Crystal; Space group; Case; Method; Density of states within about 0.4 eV of the Fermi energy [states/eV per atom]
TaMoAs2; P-3m1; Nb on the Mo site, on 1 of 9 sublattice sites; DFT-HSE06; 0.339
ordered Sn0.125Ge0.75Si0.125; Cm; -; DFT-PBEsol; 0.062
SrAu2AgZn2; P-3m1; neutral Au interstitial, supercell of 36 atoms; r2SCAN+D3(BJ)-ATM; 0.368
Y4PtZn2Al; R-3m; -; r2SCAN+SOC; 0.507
AgSnBi; F-43m; neutral Sn interstitial, supercell of 24 atoms; DFT-HSE06; 0.303
MgScPd6; P4/mmm; neutral Pd-on-Mg antisite, 32-atom cell; DFT-PBEsol; 0.860
Zr3Pt4; R-3; Al on the Pt site (site 1 of 3), on 1 of 16 sublattice sites; WC; 0.649
NbNi2Sn; Fm-3m; neutral vacant Ni site, supercell of 32 atoms; OFR2; 0.673
MgLa2Cu4Si3; P-4m2; In on the Mg site, on 1 of 4 sublattice sites; BEEF-vdW; 0.422
Hf2Zr2Ti3N7; R3m; -; r2SCAN+SOC; 0.359
Ti2MoAl5; P4/mmm; Hf substituting for Ti (site 2 of 2), 1 in 8; DFT (LDA); 0.740
Nb6IrSn; Pm-3; -; vdW-DF3-opt2; 1.074